Calculated properties

Compound; Space group; Case; Theory; Remark; Computed Eg^dir [eV]; expt.
tetragonal Ba3In2O6; I4/mmm; (100) in-plane biaxial strain of -2.4%; PBEsol; -; 1.383; -
SnGeSe4; -; sheet; HSE06+D3(BJ); -; 0.994; -
tetragonal LiGaO2; P41212; -; PBE; -; 3.449; LiGaO2 (orthorhombic, Pna21): band gap 5.6 eV
monoclinic BiSbSe3; Cm; -; HSE06; doubtful: the step to a band edge, which was taken from another method's bands, may not hold here; 0.549; -